Compound & Symmetry & System & Method & Remark & Result & experiment \\
\hline
W2Nb & Cmmm & on the lattice of W2Mo & LDA & - & density of states within about 0.2 eV of the Fermi level 0.432 states/eV per atom & - \\
ZrN & P-62m & on the lattice of ZrO & TM & - & density of states within about 0.2 eV of the Fermi level 0.505 states/eV per atom & - \\
GaAl$_3$S$_4$Te$_2$ & Cm & - & SOGGA & - & formation energy -0.63 eV/atom & - \\
AgHg2BS4 & I-4 & on the lattice of AgHg2BSe4 & PET-OMat-S (machine-learned potential) & without LO-TO splitting & highest zone-center phonon frequency 483 cm-1 & - \\
WMo$_3$N$_2$ & Pmm2 & +1% [001] uniaxial strain & r2SCAN+SOC & - & density of states within about 0.2 eV of the Fermi level 0.362 states/eV per atom; energy relative to the unstrained cell 1.765 meV/atom; uniaxial stress, positive in tension 4.679 GPa & - \\
TiSiC$_2$ & P$\bar{4}$m2 & +1% [001] uniaxial strain & HSE06 & - & calculated band gap 0.99 eV & - \\
Rh$_2$Mo & Immm & - & HSE06 & - & volume 14.0 Å³/atom & - \\
AlYLa$_2$O$_6$ & R$\bar{3}$ & - & PET-OMAD-S (machine-learned potential) & - & bulk modulus 140 GPa & - \\
InNi$_4$Sc & F$\bar{4}$3m & - & r2SCAN & - & density of states within about 0.2 eV of the Fermi level 0.717 states/eV per atom; Drude plasma energy (mean over directions) 3.542 eV; resistivity times mean free path, ρλ (mean over directions) 11.82 10⁻¹⁶ Ω m² & - \\
CaKI$_2$Br & P1 & biaxially strained by +3% in the (001) plane & HSE06 & - & calculated band gap 4.89 eV & - \\
Cs2SrRuO6 & Fm-3m & - & r2SCAN & - & volume 16.7 Å³/atom & - \\
Li$_5$PS & P4/mmm & - & PBEsol+D3 & - & calculated band gap 1.41 eV & - \\
anatase HfO2 & I41/amd & +2% uniaxial strain along [001] & PBE0 & - & calculated band gap 6.96 eV & unstrained HfO2 (phase not stated): band gap 5.8 eV (approximate value) \\
WCo$_2$Si$_6$ & C222 & - & rVV10 & doubtful: it includes the strain energy of another functional's geometry & formation energy 0.06 eV/atom & - \\
SnLa$_2$BaO$_6$ & R3 & at the lattice parameters of SrLa$_2$SnO$_6$ & MACE-MPA-0 (machine-learned potential) & without LO-TO splitting & highest zone-center phonon frequency 578 cm-1 & - \\
Mg2Pb2SnS5 & R3m & +1.2% uniaxial strain along [0001] & HSE06 & - & volume 22.6 Å³/atom & - \\
Al$_4$P$_2$BiSb & P$\bar{4}$m2 & - & PET-OMAD-S (machine-learned potential) & without LO-TO splitting & highest zone-center phonon frequency 393 cm-1 & - \\
AgAl4 & P-6m2 & - & MS1 & - & density of states within about 0.2 eV of the Fermi level 0.392 states/eV per atom & - \\
HgAg$_2$GeS$_2$Se$_2$ & C2 & - & PBEsol & - & shear modulus (Hill average) 15.56 GPa; Young's modulus (Hill average) 42.52 GPa; Poisson's ratio (Hill average) 0.366; longitudinal speed of sound in a polycrystal 3.457 km/s; transverse speed of sound in a polycrystal 1.589 km/s; elastic Debye temperature 185.0 K & - \\
SnCa$_4$Te$_5$ & I4/mmm & - & HSE06 & - & mean electron effective mass 0.14 m_e & - \\
TiMoHfN$_3$ & P$\bar{3}$m1 & - & LDA & doubtful: it includes the strain energy of another functional's geometry & formation energy -1.61 eV/atom & - \\
Heusler SnFe$_2$Ti & Fm$\bar{3}$m & - & PBEsol & without LO-TO splitting & highest zone-center phonon frequency 272 cm-1 & - \\
AuKCsSb & P2$_1$/m & under 2 GPa pressure & r2SCAN & - & lowest optical phonon at the zone centre (negative if imaginary) 39.65 cm⁻¹ & - \\
ZnAuZr$_2$ & Pmmm & - & HSE06 & - & volume 19.0 Å³/atom & - \\